First-principles data

When Ca4F6O2 (C2/m) is calculated with r2SCAN+rVV10, the net magnetization is 0.0 Bohr magnetons per atom.